{"compound": "AlSb₄Y₃", "space_group": "#156", "system": "spin polarisation off", "method": "r²SCAN+rVV10", "ρ_calc [g cm⁻³]": 5.49, "cohesive energy of the solid [eV/atom]": 4.55, "N(EF) [per eV per atom]": 0.182}
{"compound": "CoY", "space_group": "#62", "method": "r2SCAN meta-GGA", "ρ_calc [g cm⁻³]": 5.84, "decomposition energy (negative if stable) [meV/atom]": 24, "cohesive energy of the solid [eV/atom]": 4.52, "N(EF) [per eV per atom]": 0.57}
{"compound": "B₂Rh₅", "space_group": "#15", "system": "spin polarisation off", "method": "r2SCAN meta-GGA", "ρ_calc [g cm⁻³]": 10.91, "cohesive energy of the solid [eV/atom]": 5.89, "N(EF) [per eV per atom]": 0.977}
{"compound": "CaF₂H₆Sr₃", "space_group": "#216", "method": "r2SCAN meta-GGA", "ρ_calc [g cm⁻³]": 3.06, "decomposition energy (negative if stable) [meV/atom]": 34, "cohesive energy of the solid [eV/atom]": 3.46}
{"compound": "CTa₃", "space_group": "#2", "method": "r2SCAN meta-GGA", "ρ_calc [g cm⁻³]": 15.39, "decomposition energy (negative if stable) [meV/atom]": 45, "cohesive energy of the solid [eV/atom]": 8.35, "N(EF) [per eV per atom]": 0.43}
{"compound": "Co₂O₄Ru", "space_group": "#74", "method": "r²SCAN+U", "ρ_calc [g cm⁻³]": 6.18, "decomposition energy (negative if stable) [meV/atom]": 3}
{"compound": "PtS₂Zn", "space_group": "#58", "method": "r²SCAN+rVV10", "ρ_calc [g cm⁻³]": 7.24, "decomposition energy (negative if stable) [meV/atom]": 96, "cohesive energy of the solid [eV/atom]": 4.14}
{"compound": "Mg2SiO4", "space_group": "Pnma", "method": "r2SCAN meta-GGA", "ρ_calc [g cm⁻³]": 3.64, "decomposition energy (negative if stable) [meV/atom]": 280, "cohesive energy of the solid [eV/atom]": 5.58, "observed": "density = 3.27 g/cm³ (olivine)"}
{"compound": "Br₃LiSn", "space_group": "#161", "method": "r²SCAN+rVV10", "ρ_calc [g cm⁻³]": 4.22, "decomposition energy (negative if stable) [meV/atom]": 25, "cohesive energy of the solid [eV/atom]": 3.08}
{"compound": "ZrAs2O5", "space_group": "P21/c", "method": "r²SCAN+rVV10", "ρ_calc [g cm⁻³]": 4.65, "decomposition energy (negative if stable) [meV/atom]": 57, "cohesive energy of the solid [eV/atom]": 5.47}
{"compound": "Al₂MgSe₄", "space_group": "#82", "method": "r²SCAN+rVV10", "ρ_calc [g cm⁻³]": 3.72, "decomposition energy (negative if stable) [meV/atom]": -20, "cohesive energy of the solid [eV/atom]": 4.03}
{"compound": "Pd2AuGaO5", "space_group": "P2/m", "method": "r2SCAN meta-GGA", "ρ_calc [g cm⁻³]": 8.69, "decomposition energy (negative if stable) [meV/atom]": 83, "cohesive energy of the solid [eV/atom]": 4.00, "N(EF) [per eV per atom]": 0.18}
{"compound": "BCrMnO₄", "space_group": "#62", "method": "r²SCAN+U", "ρ_calc [g cm⁻³]": 4.61}
{"compound": "GeO₅W", "space_group": "#2", "method": "r²SCAN+rVV10", "ρ_calc [g cm⁻³]": 7.71, "decomposition energy (negative if stable) [meV/atom]": 57, "cohesive energy of the solid [eV/atom]": 5.91}
{"compound": "O₂SnSr", "space_group": "#15", "method": "r2SCAN meta-GGA", "ρ_calc [g cm⁻³]": 5.80, "decomposition energy (negative if stable) [meV/atom]": 145, "cohesive energy of the solid [eV/atom]": 4.85}
{"compound": "monoclinic Pb3(PO4)2", "space_group": "C2/c", "method": "r2SCAN meta-GGA", "ρ_calc [g cm⁻³]": 7.26, "decomposition energy (negative if stable) [meV/atom]": -13, "cohesive energy of the solid [eV/atom]": 4.98, "observed": "density = 7.38 g/cm³ (low-temperature monoclinic, single crystal, directly measured density)"}
{"compound": "AsFTi₂", "space_group": "#7", "method": "r²SCAN+rVV10", "ρ_calc [g cm⁻³]": 5.20, "decomposition energy (negative if stable) [meV/atom]": 78, "cohesive energy of the solid [eV/atom]": 5.28, "N(EF) [per eV per atom]": 0.43}
{"compound": "CaCoCrSe₆W", "space_group": "#1", "method": "r2SCAN meta-GGA", "ρ_calc [g cm⁻³]": 6.08, "decomposition energy (negative if stable) [meV/atom]": 99, "cohesive energy of the solid [eV/atom]": 4.19, "N(EF) [per eV per atom]": 0.29}
{"compound": "FePtSc₂", "space_group": "#225", "method": "r2SCAN meta-GGA", "ρ_calc [g cm⁻³]": 8.43, "decomposition energy (negative if stable) [meV/atom]": 143, "cohesive energy of the solid [eV/atom]": 5.24, "N(EF) [per eV per atom]": 0.66}
{"compound": "AlInN₄Sn₃", "space_group": "#156", "method": "r²SCAN+rVV10", "ρ_calc [g cm⁻³]": 5.53, "decomposition energy (negative if stable) [meV/atom]": 127, "cohesive energy of the solid [eV/atom]": 4.29, "N(EF) [per eV per atom]": 0.17}
{"compound": "As₆BiGa₈N", "space_group": "#216", "method": "r2SCAN meta-GGA", "ρ_calc [g cm⁻³]": 5.75, "decomposition energy (negative if stable) [meV/atom]": 195, "cohesive energy of the solid [eV/atom]": 3.17, "N(EF) [per eV per atom]": 0.13}
{"compound": "BaP₂Sc", "space_group": "#67", "method": "r2SCAN meta-GGA", "ρ_calc [g cm⁻³]": 3.68, "cohesive energy of the solid [eV/atom]": 4.37}
{"compound": "IrSF", "space_group": "P42mc", "method": "r²SCAN+rVV10", "ρ_calc [g cm⁻³]": 9.31, "decomposition energy (negative if stable) [meV/atom]": 130, "cohesive energy of the solid [eV/atom]": 4.73}
{"compound": "B₃Fe₅Mn", "space_group": "#63", "method": "r2SCAN meta-GGA", "ρ_calc [g cm⁻³]": 7.17, "decomposition energy (negative if stable) [meV/atom]": 22}